Calculations on C14H10Li2O6 (P21/c) with r2SCAN+rVV10 yield an electron density of states mass of 4.8 m_e, an effective density of conduction states at 300 K of 2.7e+20 per cm³, a distance to the next conduction band of 0.00 eV, a hole mass of 5.9 m_e, a hole density of states mass of 9.8 m_e and an effective density of valence states at 300 K of 7.7e+20 per cm³.
With r²SCAN, we obtain for CdMgSi2As4 (I-4) an electron density of states mass of 0.41 m_e, an effective density of conduction states at 300 K of 6.5e+18 per cm³, a distance to the next conduction band of 0.05 eV, a hole mass of 0.44 m_e, a hole density of states mass of 0.46 m_e and an effective density of valence states at 300 K of 7.9e+18 per cm³.
With r2SCAN+U, we obtain for MnAlO(PO4) (P21/c) an electron density of states mass of 0.52 m_e, an effective density of conduction states at 300 K of 9.4e+18 per cm³, a distance to the next conduction band of its spin of 0.99 eV, a hole mass of 19 m_e, a hole density of states mass of 11 m_e and an effective density of valence states at 300 K of 9.4e+20 per cm³.
Calculations on Pd3As2O8 (P-1) with r²SCAN yield an electron density of states mass of 5.4 m_e, an effective density of conduction states at 300 K of 3.1e+20 per cm³, a distance to the next conduction band of 0.41 eV, a hole mass of 5.9 m_e, a hole density of states mass of 8.4 m_e and an effective density of valence states at 300 K of 6.1e+20 per cm³.
Calculations on CaAg(SO4)2 (P-1) with r²SCAN yield an electron density of states mass of 13 m_e, an effective density of conduction states at 300 K of 1.1e+21 per cm³, a distance to the next conduction band of its spin of 4.27 eV, a hole mass of 13 m_e, a hole density of states mass of 12 m_e and an effective density of valence states at 300 K of 1e+21 per cm³.
With r2SCAN+U, we obtain for Mn3NiY4O12 (P-1) an electron density of states mass of 1.2 m_e, an effective density of conduction states at 300 K of 3.4e+19 per cm³, a distance to the next conduction band of its spin of 0.40 eV, a distance to the conduction bottom of the other spin of 1.28 eV, a hole mass of 1.2 m_e and a hole density of states mass of 1.5 m_e.
Calculations on RhPbRbF6 (Imma) with r²SCAN yield an electron density of states mass of 8.6 m_e, an effective density of conduction states at 300 K of 6.4e+20 per cm³, a distance to the next conduction band of 1.07 eV, a hole mass of 2.4 m_e, a hole density of states mass of 2.2 m_e and an effective density of valence states at 300 K of 8.3e+19 per cm³.
Calculations on PrNdCl3 (C2/m) with r2SCAN+rVV10 yield an electron density of states mass of 4.2 m_e, an effective density of conduction states at 300 K of 2.2e+20 per cm³, a distance to the next conduction band of 0.11 eV, a hole mass of 2.9 m_e, a hole density of states mass of 4.0 m_e and an effective density of valence states at 300 K of 2e+20 per cm³.
Calculations on NpCdLi2F8 (I-4) with r²SCAN yield an electron density of states mass of 34 m_e, an effective density of conduction states at 300 K of 4.9e+21 per cm³, a distance to the next conduction band of its spin of 0.04 eV, a distance to the conduction bottom of the other spin of 1.01 eV, a hole density of states mass of 29 m_e and an effective density of valence states at 300 K of 4e+21 per cm³.
With r²SCAN, we obtain for ZnPuF6·3H2O (C2/c) an electron density of states mass of 21 m_e, an effective density of conduction states at 300 K of 2.4e+21 per cm³, a distance to the next conduction band of its spin of 0.00 eV, a distance to the conduction bottom of the other spin of 0.97 eV, a hole mass of 23 m_e and a hole density of states mass of 11 m_e.
Calculations on PuRbO4 (P21/c) with r²SCAN yield an electron density of states mass of 5.8 m_e, an effective density of conduction states at 300 K of 3.5e+20 per cm³, a distance to the next conduction band of its spin of 0.00 eV, a distance to the conduction bottom of the other spin of 0.03 eV, a hole mass of 12 m_e and a hole density of states mass of 13 m_e.
Calculations on MgV2O6 (magnesium metavanadate) (C2/c) with r²SCAN yield an electron density of states mass of 11 m_e, an effective density of conduction states at 300 K of 9.5e+20 per cm³, a distance to the next conduction band of 0.00 eV, a hole mass of 2.9 m_e, a hole density of states mass of 4.3 m_e and an effective density of valence states at 300 K of 2.3e+20 per cm³.
With r²SCAN, we obtain for RhAgSrF6 (P312) an electron density of states mass of 12 m_e, an effective density of conduction states at 300 K of 1e+21 per cm³, a distance to the next conduction band of 0.06 eV, a hole mass of 28 m_e, a hole density of states mass of 35 m_e and an effective density of valence states at 300 K of 5.3e+21 per cm³.
Calculations on In2GeSe4 (C2/m) with r2SCAN+rVV10 yield an electron density of states mass of 0.49 m_e, an effective density of conduction states at 300 K of 8.6e+18 per cm³, a distance to the next conduction band of 1.00 eV, a hole mass of 0.33 m_e, a hole density of states mass of 0.93 m_e and an effective density of valence states at 300 K of 2.3e+19 per cm³.
Calculations on AgVF6 (R-3) with r²SCAN yield an electron density of states mass of 21 m_e, an effective density of conduction states at 300 K of 2.5e+21 per cm³, a distance to the next conduction band of 0.01 eV, a hole mass of 3.7 m_e, a hole density of states mass of 14 m_e and an effective density of valence states at 300 K of 1.3e+21 per cm³.
Calculations on VK3O3S (P21/m) with r²SCAN yield an electron density of states mass of 8.3 m_e, an effective density of conduction states at 300 K of 6e+20 per cm³, a distance to the next conduction band of 0.00 eV, a hole mass of 14 m_e, a hole density of states mass of 12 m_e and an effective density of valence states at 300 K of 1.1e+21 per cm³.
Calculations on RbAgS2O8 (P-1) with r²SCAN yield an electron density of states mass of 16 m_e, an effective density of conduction states at 300 K of 1.6e+21 per cm³, a distance to the next conduction band of 4.70 eV, a hole mass of 3.8 m_e, a hole density of states mass of 3.7 m_e and an effective density of valence states at 300 K of 1.8e+20 per cm³.
With r²SCAN, we obtain for PtCa8N4 (F-43m) an electron density of states mass of 8.5 m_e, an effective density of conduction states at 300 K of 6.2e+20 per cm³, a distance to the next conduction band of 0.00 eV, a hole mass of 0.83 m_e, a hole density of states mass of 0.66 m_e and an effective density of valence states at 300 K of 1.3e+19 per cm³.
Calculations on SnPuRbSe3 (P21/m) with r2SCAN+rVV10 yield an electron density of states mass of 5.7 m_e, an effective density of conduction states at 300 K of 3.4e+20 per cm³, a distance to the next conduction band of its spin of 0.00 eV, a distance to the conduction bottom of the other spin of 0.12 eV, a hole mass of 1.2 m_e and a hole density of states mass of 2.1 m_e.
Calculations on AlGaBaO4 (C2) with r²SCAN yield an electron density of states mass of 0.43 m_e, an effective density of conduction states at 300 K of 7.1e+18 per cm³, a distance to the next conduction band of 1.89 eV, a hole mass of 3.4 m_e, a hole density of states mass of 3.9 m_e and an effective density of valence states at 300 K of 1.9e+20 per cm³.
Calculations on CsSrF3 (cesium strontium fluoride) (R-3c) with r²SCAN yield an electron density of states mass of 0.47 m_e, an effective density of conduction states at 300 K of 8.1e+18 per cm³, a distance to the next conduction band of 1.28 eV, a hole mass of 6.8 m_e, a hole density of states mass of 36 m_e and an effective density of valence states at 300 K of 5.5e+21 per cm³.
With r²SCAN, we obtain for CdAg2SiSe2S2 (C2) an electron density of states mass of 0.18 m_e, an effective density of conduction states at 300 K of 1.9e+18 per cm³, a distance to the next conduction band of 1.60 eV, a hole mass of 1.1 m_e, a hole density of states mass of 2.5 m_e and an effective density of valence states at 300 K of 9.8e+19 per cm³.
With r²SCAN, we obtain for ScLiOSe (I-4m2) an electron density of states mass of 2.2 m_e, an effective density of conduction states at 300 K of 8.4e+19 per cm³, a distance to the next conduction band of 0.12 eV, a hole mass of 0.64 m_e, a hole density of states mass of 3.2 m_e and an effective density of valence states at 300 K of 1.4e+20 per cm³.
With r2SCAN+rVV10, we obtain for K3Se2S (P-62m) an electron density of states mass of 0.92 m_e, an effective density of conduction states at 300 K of 2.2e+19 per cm³, a distance to the next conduction band of 0.18 eV, a hole mass of 1.8 m_e, a hole density of states mass of 3.2 m_e and an effective density of valence states at 300 K of 1.4e+20 per cm³.